| Compound | System | Functional | Remark | Result |
|---|---|---|---|---|
| cation-codoped polar orthorhombic Hf0.5Zr0.5O2 containing Al (12.5% of cation sites) and Mo (6.25% of cation sites) | zero stress, single Hf13Zr13Al4Mo2O64 SQS, homogeneous polarization switching via Pbcm, O ions crossing the cation planes | r2SCAN | the same calculation in r2SCAN+rVV10 missed its lab check; real films switch at far lower fields | intrinsic switching field from the maximum slope of the energy path, forward 15.9 MV/cm; intrinsic coercive field for backward switching, from the steepest slope of the energy path 16.8 MV/cm |
| amorphous indium gallium oxide with an atomic In:Ga ratio of 1:5 | O atom (bonded to 3 Ga at 1.87 to 1.92 Å), defect-free quenched configuration #7 | HSE06 on r2SCAN geometries | such values missed their lab check; a learned potential made the glass | C_Q(¹⁷O) 5.82 MHz |